{"compound": "tetragonal scandium niobate", "space_group": "No. 115", "system": "P = 10 GPa", "method": "DFT (PBE)", "volume per atom [A^3/atom]": 10.3}
{"compound": "rhombohedral ordered Ba0.5Ca0.5TiO3", "space_group": "No. 160", "method": "DFT (PBE)", "lowest optical phonon frequency at Γ (imaginary shown as negative) [cm-1]": -116.5}
{"compound": "MnP-type platinum silicide", "system": "P = 6 GPa", "method": "PET-MAD-S 1.6 (machine-learned potential)", "remark": "without LO-TO splitting", "highest-frequency Γ mode without LO–TO splitting [cm-1]": 400}
{"compound": "InLiO", "space_group": "P-42m", "method": "AM05", "theoretical band gap [eV]": 0.00}
{"compound": "tetragonal InGa2N3", "space_group": "No. 119", "system": "+1% strain applied along the [001] axis", "method": "PET-OMat-S (machine-learned potential)", "volume per atom [A^3/atom]": 13.1}
{"compound": "anti-CdCl2-type cesium oxide", "space_group": "No. 166", "system": "under biaxial strain of +1% in the (0001) plane", "method": "DFT (PBEsol)", "εs": 11.8}
{"compound": "SnHfSiO6", "space_group": "P2", "system": "on the lattice of SnGeSiO6", "method": "PBE0@PBE", "theoretical Eg (direct) [eV]": 5.753}
{"compound": "trigonal ordered NbS1.5Se0.5", "space_group": "No. 156", "method": "r2SCAN+D3(BJ)", "remark": "doubtful", "density of states within about 0.4 eV of the Fermi energy [states/eV per atom]": 0.669}
{"compound": "rhombohedral ordered Sn0.5Si0.5C", "space_group": "No. 160", "method": "DFT (PBEsol)", "stiffness matrix element C13 [GPa]": 65.43, "stiffness matrix element C33 [GPa]": 401.7, "stiffness matrix element C44 [GPa]": 99.53}
{"compound": "tetragonal SmPd2Ga2", "space_group": "No. 139", "system": "under biaxial strain of -1% in the (110) plane", "method": "DFT-LDA", "density of states within about 0.2 eV of the Fermi energy [states/eV per atom]": 2.417, "near-EF spin polarization [%]": 77.32, "largest atomic spin magnetic moment [μB]": 5.455, "strain energy [meV/atom]": 1.575, "mean in-plane stress σ∥ (positive = tensile) [GPa]": -1.287}
{"compound": "trigonal Cu2CoAl", "space_group": "No. 156", "system": "lattice fixed to that of Ir2CoAl", "method": "revTPSS", "remark": "doubtful", "magnetic moment per atom [Bohr magnetons per atom]": 0.32}
{"compound": "ScCu2InO4", "space_group": "P2/m", "system": "-1% biaxial strain in the (001) plane", "method": "revPBE", "strain energy [meV/atom]": 1.621, "mean in-plane stress σ∥ (positive = tensile) [GPa]": -1.851}
{"compound": "triclinic Li2BiAsF12", "space_group": "No. 2", "system": "under biaxial strain of +1.6% in the (001) plane", "method": "DFT (PBE)", "strain energy [meV/atom]": 0.720, "mean in-plane stress σ∥ (positive = tensile) [GPa]": 0.491}
{"compound": "orthorhombic Ag2CdSiSe4", "space_group": "No. 39", "method": "DFT (PBEsol)", "formation energy [eV per atom]": -0.32}
{"compound": "orthorhombic Ru2SbS", "space_group": "No. 25", "method": "revPBE", "density of states within about 0.2 eV of the Fermi energy [states/eV per atom]": 0.534, "mean carrier speed at the Fermi energy [10⁵ m/s]": 3.631}
{"compound": "monoclinic GeSi2O6", "space_group": "No. 5", "system": "under biaxial strain of +1.5% in the (001) plane", "method": "DFT (PBE)", "strain energy [meV/atom]": 1.123, "mean in-plane stress σ∥ (positive = tensile) [GPa]": 1.137}
{"compound": "InCuSc2O4", "space_group": "P-6m2", "system": "on the lattice of InCuGa2O4", "method": "r2SCAN meta-GGA", "bulk modulus B0 [GPa]": 232}
{"compound": "trigonal Mn3Ni6InGa2", "space_group": "No. 164", "method": "DFT (PBE)", "magnetic moment per atom [Bohr magnetons per atom]": 1.02}
{"compound": "W4Se5Te3", "space_group": "P3m1", "method": "SevenNet-0+D3(BJ) (machine-learned potential)", "remark": "without LO-TO splitting", "highest-frequency Γ mode without LO–TO splitting [cm-1]": 297}
{"compound": "beta1-Cu3Al", "space_group": "No. 225", "method": "r2SCAN meta-GGA", "density [g cm⁻³]": 7.470, "mean nearest-neighbor separation [Å]": 2.505, "cell parameter a [Å]": 5.784, "minimum nearest-neighbour distance for Cu [Å]": 2.505, "measured": "a = 5.84 Å (β1, unstable phase, about 300 C)"}
{"compound": "stishovite (silica)", "space_group": "No. 136", "method": "MACE-MPA-0 (machine-learned potential)", "formation energy [eV per atom]": -2.78, "measured": "formation enthalpy -874.4 kJ/mol, or -3.0207 eV/atom (stishovite, 298 K)"}
{"compound": "trigonal PbSi5C3Ge3", "space_group": "No. 156", "system": "+2.25% strain applied along the [1-100] axis", "method": "WC", "density of states within about 0.4 eV of the Fermi energy [states/eV per atom]": 0.109}
{"compound": "trigonal lanthanum yttrium oxide", "space_group": "No. 156", "system": "under biaxial strain of +2% in the (0001) plane", "method": "DFT (PBE)", "strain energy [meV/atom]": 8.850, "mean in-plane stress σ∥ (positive = tensile) [GPa]": 4.546}
{"compound": "Hf2Ti3Mo3N8", "space_group": "Pm", "system": "at 10 GPa", "method": "DFT (PBEsol)", "density of states within about 0.4 eV of the Fermi energy [states/eV per atom]": 0.367}